Computed values

At the PBE0-D3(BJ) on r2SCAN+rVV10 geometries level, the reaction Si-CH3 + H2 → Si-H + CH4 of one molecule with one Si-CH3 bond in organosilicate glass (SiCOH) with two methyl groups to three Si (modelled as Si27C18O45H54) (at one 1.84 Å bond picked for a low transition state, with the attacked Si bonded to 3 O and 1 C, and the leaving C to 3 H and 1 Si at angles of 110°, 111° and 112° to the bond) (remark: not checked against measurements; the glass is a bond-switching model) shows an energy of the molecular precursor state relative to the gas-phase molecule plus the empty glass of -0.13 eV.